Computed values

Compound; System; Method; Remark; Result
the reaction Ru(CO)2* → Ru(CO)* + CO* on Ru(0001); -; rev-vdW-DF2; this method puts whole depositions too far uphill; energy change of the surface reaction, each species adsorbed on its own 0.18 eV
elementary step IrCl2* + H* → IrCl* + HCl* on Ir(111); -; r2SCAN+rVV10//rev-vdW-DF2; "this method puts whole depositions too far uphill; a bond is so stretched that an adsorbate may be little more than its pieces"; energy change of the surface reaction, each species adsorbed on its own 1.07 eV
Mo(110) with its terrace covered by 0.9 F per nm²; etch step *MoOF3 + *F → MoOF4(g) (the Mo is an adatom, and takes F from the terrace), 1.12 nm^2 surface supercell; r2SCAN+rVV10; "not checked against measurements; other bonds change too"; "reaction energy including product desorption 4.73 eV; energy of reaction to the adsorbed products, desorption energy not included -0.07 eV; desorption energy (E_des) of the gas-phase product 4.80 eV; desorption energy of the gaseous product relative to its most stable adsorbed state found 4.19 eV"
dissociation of adsorbed CH3CO into adsorbed CH3C and O on Ni(111); -; rev-vdW-DF2; not checked against measurements; energy change of the surface reaction, each species adsorbed on its own -0.52 eV
β-Si3N4(0001) with 6.0 OH and 6.0 NH per nm²; reaction RuCpEt(CO)2 → Ru(C5H5)Et(CO)* + CO (RuCpEt(CO)2 = dicarbonyl(cyclopentadienyl)(ethyl)ruthenium), 1.50 nm² cell; ωB97M-V//r2SCAN+rVV10; "not checked against measurements; the slab has a lower form"; "reaction energy before product desorption, relative to the separated reactants 0.61 eV; overall energy change of reaction from isolated reactants to isolated products 0.72 eV; product desorption energy 0.11 eV"
dissociation of adsorbed CF2C(O)CC(CF3)O into adsorbed CF3C(O)CC(CF)O and F on Cu(111); -; optB88-vdW//rev-vdW-DF2; not checked against measurements; energy change of the surface reaction, each species adsorbed on its own 0.00 eV
a-SiO2 with a surface OH coverage of 4.1 per nm²; "reaction O-[C4H12NSi]* + Hf(MeCp)2Me(OMe) → O-Hf(MeCp)2(OMe)* + [C4H12NSi]Me (Hf(MeCp)2Me(OMe) = methoxo(methyl)bis(methylcyclopentadienyl)hafnium) at a full inhibitor layer of bis(dimethylamino)dimethylsilane (bound by SiMe2(NMe2)2 + H* → SiC4H12N* + C2H7N; 2.1 per nm²), simulation cell cross-section 1.45 nm²"; rev-vdW-DF2//r2SCAN+rVV10; "not checked against measurements; one patch of a glass that a learned potential made; the slab has a lower form"; "reaction energy before product desorption, relative to the separated reactants 0.02 eV; overall energy change of reaction from isolated reactants to isolated products -0.17 eV"
bare W(110); reaction TaCl5 → TaCl4* + Cl* (dissociative adsorption), 1.13 nm² cell; rev-vdW-DF2//r2SCAN+rVV10; not checked against measurements; "ΔE_rxn from the separated reactants to the product -4.47 eV; best-site reaction energy, separated reactants to product (best of the sites found) -4.97 eV"